{"compound": "monoclinic Rb2NiAs2", "space_group": "C2/c", "method": "HSE06", "calculated largest eigenvalue gap in the neighborhood of the Fermi level [eV]": 1.541, "calculated ε(lowest unoccupied) − ε(highest occupied) [eV]": 1.541}
{"compound": "rhombohedral ordered In0.5Al0.5Te", "space_group": "R3m", "system": "(11-20) surface plane, 8.1-Å-thick slab", "method": "PET-OMAD-S (machine-learned potential)", "remark": "doubtful", "surface energy per unit area [J m-2]": 0.20}
{"compound": "Ca3Ag2Zn7", "space_group": "C2/m", "system": "neutral Ca-on-Ag antisite, 36-atom cell, from the pure elements", "method": "r²SCAN", "formation enthalpy [eV]": 0.65}
{"compound": "orthorhombic Cs4HBr3", "space_group": "Cmmm", "method": "LDA", "calculated largest eigenvalue gap in the neighborhood of the Fermi level [eV]": 2.808, "calculated ε(lowest unoccupied) − ε(highest occupied) [eV]": 2.808}
{"compound": "trigonal Zr6IrSb2", "space_group": "P31m", "system": "neutral interstitial zirconium, periodic cell with 27 atoms", "method": "SCAN+rVV10", "near-Fermi-level density of states (DOS, window half-width ≈ 0.4 eV) [states/eV per atom]": 0.705}
{"compound": "monoclinic Hf2N2O", "space_group": "P2_1/m", "system": "(010) surface plane, 5.1-Å-thick slab", "method": "r²SCAN+rVV10", "calculated minimum vertical band gap [eV]": 1.596}
{"compound": "Zr6In4AlGa", "space_group": "I4/mmm", "method": "PET-OMAD-S (machine-learned potential)", "v_t (polycrystal) [km/s]": 2.574, "Θ_D (elastic) [K]": 313.6}
{"compound": "monoclinic BaH2I2O7", "space_group": "C2/c", "method": "HSE06", "calculated largest eigenvalue gap in the neighborhood of the Fermi level [eV]": 5.316, "calculated ε(lowest unoccupied) − ε(highest occupied) [eV]": 5.316}